Computed values

Compound; Space group; Functional; Mass fraction released as I in the first step [%]
calcium tin iodide Ca2SnI3; R-3m, rhombohedral; r²SCAN+rVV10; 21.9